In2CoNi9 in P4/mmm | PBEsol | enthalpy of formation: -0.04 eV per atom
Ge5Si2 in R3m, at 3 GPa | PBEsol | calculated VBM–CBM gap: 0.30 eV